Computed values

compound  system  theory  remark  result
an O vacancy with added S near the interface of amorphous Al2O3 on β-Ga2O3(-201)  1.1 Å into the amorphous Al2O3 from interface 1  DFT-HSE06  one site in one model; a lower structure may be missing; the passivant doesn't stay bonded at the defect; includes a wider rearrangement of the stack; its depth differs with its charge; not checked against measurements  passivation reaction energy (negative if exothermic) exchanging atoms with orthorhombic S8 (Fermi level at mid-gap of β-Ga2O3) 0.64 eV; passivation reaction energy (negative if exothermic) from H2S, releasing H2 (Fermi level at mid-gap of β-Ga2O3) 1.06 eV
an O vacancy with added S near the interface of Al2O3 on cation-terminated In0.5Ga0.5As(001)  0.1 Å into the In0.5Ga0.5As from interface 1, the upper cation-terminated (001) face of In0.5Ga0.5As against Al2O3  HISS  one site in one model; includes a wider rearrangement of the stack; not checked against measurements  passivation reaction energy (negative if exothermic) exchanging atoms with orthorhombic S8 (Fermi level at mid-gap of In0.5Ga0.5As) -0.89 eV; passivation reaction energy (negative if exothermic) from H2S, releasing H2 (Fermi level at mid-gap of In0.5Ga0.5As) -0.39 eV
O vacancy with added S near the amorphous SiO2/amorphous InGaZnO4 interface  5.6 Å into the a-SiO2 from interface 1  DFT-HSE06  one site in one model; a lower state of another sort isn't counted; not checked against measurements  passivation ΔE (exothermic negative) for atom exchange with orthorhombic S8, Fermi level at mid-gap in amorphous InGaZnO4 1.47 eV; ΔE for passivation by H2S with H2 released, negative if exothermic, EF at mid-gap of a-InGaZnO4 1.90 eV
an O vacancy with added S near the interface of Al2O3 on GaN(0001)  0.8 Å into the amorphous Al2O3 from interface 1, the Ga face, (0001), of GaN against Al2O3  HISS  one site in one model; a lower structure may be missing; not checked against measurements  passivation reaction energy (negative if exothermic) exchanging atoms with orthorhombic S8 (Fermi level at mid-gap of GaN) -1.03 eV; passivation reaction energy (negative if exothermic) from H2S, releasing H2 (Fermi level at mid-gap of GaN) -0.54 eV
Si dangling bond (backed by two Si and one O) with added S near the interface of SiO2 on Si0.75Ge0.25(001) strained to Si  z = 0.8 Å into Si0.75Ge0.25, with z = 0 at interface 2  DFT-r2SCAN  one site in one model; the site was built around H, so may be tight; a lower structure may be missing; the passivant also bonds to other atoms; not checked against measurements  passivation reaction energy (negative if exothermic) exchanging atoms with orthorhombic S8 (Fermi level at mid-gap of Si0.75Ge0.25) -0.39 eV; passivation reaction energy (negative if exothermic) from H2S, releasing H2 (Fermi level at mid-gap of Si0.75Ge0.25) -0.11 eV
an O vacancy with added S near the interface of HfO2 on Si(001)  0.3 Å into the amorphous HfO2 from interface 1, the upper (001) face of Si against HfO2  DFT-r2SCAN  one site in one model; the defect moves or rebonds away from this site; a nearby site is lower; not checked against measurements  passivation reaction energy (negative if exothermic) exchanging atoms with orthorhombic S8 (Fermi level at mid-gap of Si) -2.01 eV; passivation reaction energy (negative if exothermic) from H2S, releasing H2, Fermi level at mid-gap of Si -1.73 eV
O vacancy with added S near the amorphous Al2O3/amorphous InGa3Zn2O8 interface  0.3 Å into the a-InGa3Zn2O8 from interface 1  HISS  one site in one model; includes a wider rearrangement of the stack; a lower structure may be missing; the passivant doesn't stay bonded at the defect; an unsure charge correction; its depth differs with its charge; not checked against measurements  passivation ΔE (exothermic negative) for atom exchange with orthorhombic S8, Fermi level at mid-gap in amorphous InGa3Zn2O8 -1.60 eV; ΔE for passivation by H2S with H2 released, negative if exothermic, EF at mid-gap of a-InGa3Zn2O8 -1.10 eV